Calculated properties

When a trigonal In2CuNi2(11-20) slab [P3m1, No. 156] (6.3 Å film) is calculated with HSE (remark: doubtful: it includes the strain energy of another functional's geometry), the specific surface energy is 1.12 J m⁻².

We ran GGA-PBEsol on a cubic InSrBa(110) slab [F-43m, No. 216] (8.6 Å film) and found that its specific surface energy is 0.45 J m⁻².

We ran r²SCAN on a rhombohedral Pt6Fe7(10-11) slab [R-3m, No. 166] (12.2 Å film) (remark: doubtful: it includes the strain energy of another functional's geometry) and found that its specific surface energy is 1.89 J m⁻².

We ran HSE on a monoclinic AgYCaS3(100) slab [P2_1/m, No. 11] (7.3 Å film) and found that its specific surface energy is 0.87 J m⁻².

We ran r²SCAN on a trigonal Y2CaTe3(11-20) slab [P-3m1, No. 164] (6.5 Å film) and found that its specific surface energy is 0.75 J m⁻².

When a tetragonal ordered Mg0.2Zn0.8Zr(110) slab [P4/mmm, No. 123] (9.4 Å film) is calculated with HSE (remark: doubtful: it includes the strain energy of another functional's geometry), the specific surface energy is 1.72 J m⁻².

When the (100) surface of YSc4AlN6 [C2/m] (9.5 Å film) is calculated with PET-OMat-S+D3(BJ) (machine-learned potential) (remark: doubtful: the cell's symmetry or starting geometry may have kept it from a lower structure), the specific surface energy is 3.03 J m⁻².

When a hexagonal CmCl3(0001) slab [P6_3/m, No. 176] (6.2 Å film) is calculated with HISS (remark: doubtful: it includes the strain energy of another functional's geometry), the specific surface energy is 0.41 J m⁻².

We ran BEEF-vdW on an orthorhombic GaCu2Pt5(100) slab [Pbam, No. 55] (10.7 Å film) (remark: doubtful: it includes the strain energy of another functional's geometry) and found that its specific surface energy is 1.74 J m⁻².

We ran r²SCAN on an orthorhombic Ni2W(110) slab [Immm, No. 71] (8.5 Å film) and found that its specific surface energy is 2.61 J m⁻².

We ran EAM (force field) on a rhombohedral AlNiPtCo(11-20) slab [R3m, No. 160] (8.1 Å film) and found that its specific surface energy is 1.94 J m⁻².

We ran HSE on a hexagonal Al2Sc(11-20) slab [P6/mmm, No. 191] (8.9 Å film) (remark: doubtful: it includes the strain energy of another functional's geometry) and found that its specific surface energy is 1.31 J m⁻².

We ran r²SCAN on the (110) surface of MoPt2Ag [P4/mmm] (3.9 Å film) and found that its specific surface energy is 2.08 J m⁻².

We ran r²SCAN on a hexagonal Sc4C2SbTe(11-20) slab [P-6m2, No. 187] (8.6 Å film) and found that its specific surface energy is 1.21 J m⁻².

When an orthorhombic AlHf2Si2(100) slab [Immm, No. 71] (9.6 Å film) is calculated with r²SCAN+rVV10+SOC, the specific surface energy is 2.06 J m⁻².

When the (100) surface of LaNiRuGe2 [I-4m2] (6.1 Å film) is calculated with r²SCAN+rVV10, the specific surface energy is 1.79 J m⁻².

When the (11-20) surface of BaPdP [P63/mmc] (8.3 Å film) is calculated with r²SCAN+SOC, the specific surface energy is 0.89 J m⁻².

We ran HISS+SOC on a tetragonal BiCdBaF(100) slab [P4/nmm, No. 129] (4.6 Å film) (remark: doubtful: it includes the strain energy of another functional's geometry) and found that its specific surface energy is 0.42 J m⁻².

We ran r²SCAN+D3(BJ) on an orthorhombic NbTi2Si6(001) slab [C222, No. 21] (13.1 Å film) and found that its specific surface energy is 2.48 J m⁻².

We ran HSEsol+SOC on the (100) surface of TaPt2Ni [Pmmn] (6.6 Å film) (remark: doubtful: it includes the strain energy of another functional's geometry) and found that its specific surface energy is 2.44 J m⁻².

We ran GGA-PBEsol on a GdFeO3-type VYO3(001) slab (7.8 Å film) and found that its specific surface energy is 1.51 J m⁻².

We ran PET-OMat-S (machine-learned potential) on the (100) surface of K2NaI3 [Immm] (4.8 Å film) and found that its specific surface energy is 0.12 J m⁻².

When an α-VNaO3(110) slab [C2/c, No. 15] (13.8 Å film) is calculated with WC (remark: doubtful: it includes the strain energy of another functional's geometry), the specific surface energy is 0.31 J m⁻².

We ran GGA-PBEsol on the (11-20) surface of Nb2GaC [R-3m] (7.8 Å film) and found that its specific surface energy is 2.65 J m⁻².

When a rhombohedral PtRh2Ir(11-20) slab [R-3m, No. 166] (4.1 Å film) is calculated with MS0 (remark: doubtful: it includes the strain energy of another functional's geometry), the specific surface energy is 2.81 J m⁻².

We ran HSE on a tetragonal HfY2P3(001) slab [I4/mmm, No. 139] (16.3 Å film) (remark: doubtful: it includes the strain energy of another functional's geometry) and found that its specific surface energy is 0.79 J m⁻².

When a triclinic ordered MgPbSe1.5Te0.5(010) slab [P1, No. 1] (8.3 Å film) is calculated with MS1 (remark: doubtful: it includes the strain energy of another functional's geometry), the specific surface energy is 0.27 J m⁻².

When a tetragonal AlGaAu2Ca(100) slab [P4/nmm, No. 129] (6.5 Å film) is calculated with GGA-PBEsol, the specific surface energy is 1.03 J m⁻².

When a tetragonal HgPt(110) slab [P4/mmm, No. 123] (4.2 Å film) is calculated with HSE (remark: doubtful: it includes the strain energy of another functional's geometry), the specific surface energy is 0.94 J m⁻².

We ran WC on a tetragonal ZnNiRhTa(100) slab [I-4m2, No. 119] (3.9 Å film) and found that its specific surface energy is 2.63 J m⁻².

When a monoclinic ordered Cd0.25Zn0.75S0.75Te0.25(010) slab [Cm, No. 8] (5.9 Å film) is calculated with PET-MAD-S 1.6+D3(BJ) (machine-learned potential), the specific surface energy is 0.44 J m⁻².

When the (100) surface of Ta3Al2 [P4/mbm] (10.4 Å film) is calculated with EAM (force field), the specific surface energy is 1.11 J m⁻².